* InAlB₂Sb₄ (space group Cm): PBEsol shortest Sb nearest-neighbour distance 2.269 Å, longest Sb–X distance (X = first-shell neighbor) 2.703 Å
* CrFePt₂Ni₄ (space group Pmmm): LDA heat of formation -0.10 eV atom⁻¹
* Sc3TiN4 (space group Pm-3m): PET-OMAD-S (machine-learned potential) volume per atom 10.6 Å3/atom
* Ga4PAs2Sb (space group Pm): PET-MAD-S 1.6 (machine-learned potential) bulk modulus B 62 GPa
* TiRuCN (space group R3m): LDA volume per atom 9.7 Å3/atom
* Ta₅NbC₃ (space group Cm), (100) plane strained biaxially by -3%: r2SCAN longest C–X distance (X = first-shell neighbor) 2.216 Å, lattice strain Δd/d_0 of the (100) planes 2.219 %
* GaAlP2 (space group P-4m2), +1.2% biaxial strain in the (110) plane: PBEsol lowest zone-center optical phonon frequency (negative if imaginary) 117.4 1/cm, average high-frequency dielectric constant 9.529
* SiC (space group P63/mmc), at 4 GPa: rev-vdW-DF2 lattice parameter a 3.082 Å, lattice parameter c 6.433 Å, density 2.517 g cm⁻³, mean nearest-neighbor separation 1.779 Å, shortest Si nearest-neighbour distance 1.779 Å, longest Si–X distance (X = first-shell neighbor) 1.779 Å; vs observed: SiC (hexagonal, P63mc) at ambient pressure: density 3.2 g/cm³ (300 K)
* BaZrAu₄Al₄ (space group P4mm), under 6 GPa: PBE volume per atom 19.5 Å3/atom
* ScTaO₄ (space group P4̄m2): r2SCAN harmonic average of the effective mass of holes over crystal directions 1.299 mₑ
* Mg₆S₅Te (space group P3m1): PBE conduction-band effective mass 0.26 mₑ
* Pt₃Cd₃AlAs (space group Pmm2): SevenNet-0 (machine-learned potential) lowest zone-center optical phonon frequency (negative if imaginary) -47.18 1/cm
* NiCoPt₆ (space group P4mm): PBEsol (remark: not the ground state) net spin moment 0.00 μB/atom
* FeCoNi (space group P3m1): EAM (force field) (remark: without LO-TO splitting) ω_max(Γ) 266 1/cm
* Ca₂Ni₂SiO₇ (space group P4̄2₁m): PBE+U lattice parameter a 7.781 Å, lattice parameter c 5.170 Å
* MgCdCo₄O₆ (space group P3m1), (0001) plane strained biaxially by +0.75%: PBE lattice parameter a 3.318 Å, lattice parameter c 16.05 Å, density 5.086 g cm⁻³, mean nearest-neighbor separation 1.989 Å, shortest Cd nearest-neighbour distance 2.195 Å, longest Cd–X distance (X = first-shell neighbor) 2.262 Å